Simulation summary

We ran PBEsol+D3(BJ) on neutral O_{i} in In4NP2As in Amm2 (32-atom cell, chemical potentials of the pure elements) (remark: doubtful: it includes the strain energy of another functional's geometry) and found that its defect formation energy is -1.7 eV.
We ran r2SCAN on neutral Y_{Ir} (5-fold site) in YIr2Si2 in P4/nmm (30-atom cell, chemical potentials of the pure elements) (remark: doubtful: it includes the strain energy of another functional's geometry) and found that its defect formation energy is 4.0 eV.
We ran HSE06 on neutral Sc_{i} in LaY2ScP4 in P2/m (32-atom cell, chemical potentials of the pure elements) (remark: doubtful: it includes the strain energy of another functional's geometry) and found that its defect formation energy is 1.8 eV.
When neutral V_{Te} (site 2 of 3) in Sc5Te8 in C2/m (supercell size: 26 atoms, chemical potential limit: Sc-rich) is calculated with WC (remark: doubtful: it includes the strain energy of another functional's geometry), the defect formation energy is -0.6 eV.
When a neutral Al-on-Pt antisite in PtAgCuAl9 in P4mm (48-atom cell, from the pure elements) is calculated with r2SCAN, the defect formation energy is 1.8 eV.
We ran PBEsol on neutral In_{Ca} in Ca2Au3InAl4 in P-4m2 (30-atom cell, chemical potentials of the pure elements) and found that its defect formation energy is 2.3 eV.
We ran LDA on neutral v_{C} (site 2 of 2) in V8GaC4 in P-1 (26-atom cell, chemical potentials of the pure elements) (remark: doubtful: it includes the strain energy of another functional's geometry) and found that its defect formation energy is 2.8 eV.
When neutral H_{i} in FeCo6Ge in P-6m2 (24-atom cell, chemical potentials of the pure elements) is calculated with PET-OMat-S (machine-learned potential), the defect formation energy is -0.1 eV.
When a neutral Sc-on-Y antisite in Y2Sc3InN6 in P2/m (24-atom cell, from the pure elements) is calculated with optB88-vdW (remark: doubtful: it includes the strain energy of another functional's geometry), the defect formation energy is -0.4 eV.
When a neutral Li interstitial in Ba4NiO6 in R-3c (44-atom cell, from the pure elements) is calculated with r2SCAN+rVV10 (remark: doubtful: it includes the strain energy of another functional's geometry), the defect formation energy is -0.8 eV.
When a neutral Cd vacancy (site 4 of 4) in CdZnTe2 in P1 (32-atom cell, from the pure elements) is calculated with HSE06 (remark: doubtful: it includes the strain energy of another functional's geometry), the defect formation energy is 3.3 eV.
We ran r2SCAN on neutral P_{As} (site 4 of 4) in In3Al3P2As4 in P3m1 (48-atom cell, chemical potentials of the pure elements) and found that its defect formation energy is -0.1 eV.